Computed values

[LDA] yttrium-doped AlN, hexagonal BN-like polymorph with planarity enforced, 25% cation-site doping, fully relaxed, single Al36Y12N48 SQS (remark: not checked against measurements): unit-cell edge length a = 3.438 Å, cell length c = 4.403 Å
[LDA] anatase TiO2 with 2 La for Ti and 1 O vacancy in 16 formula units, lowest arrangement found, stress-free, space group Pm, the ideal anatase cell's axes a ≤ b (remark: not checked against measurements; the anatase cell is partly reconstructed; functionals give different space groups): unit-cell edge length a = 3.747 Å, lattice constant b = 3.799 Å, unit-cell dimension c = 9.661 Å, V per formula unit = 34.37 Å^3, largest cell-angle deviation Δθ_max from 90° = 1.3 °
[r²SCAN] AlN in the NaCl (B1) structure containing 33.3% indium on the metal sites, fully relaxed, single Al32In16N48 SQS (remark: not checked against measurements): unit-cell edge length a = 4.291 Å
[LDA] r-TiO2 (rutile phase), epitaxial (001) film, 50% of the misfit to RuO2 accommodated elastically, space group P42/mnm, undistorted rutile axes with a ≤ b (remark: not checked against measurements): unit-cell edge length a = 4.491 Å, lattice constant b = 4.491 Å, unit-cell dimension c = 2.946 Å, V per formula unit = 29.71 Å^3